First-principles data

(110)-oriented La₂IrPd surface [Fm-3m, cubic], film thickness 5.0 Å by r²SCAN+SOC -> calculated VBM–CBM gap 0.0 eV
Ti₂NbMo₅ [I4/mmm, tetragonal] by SCAN+rVV10 -> calculated VBM–CBM gap 0.0 eV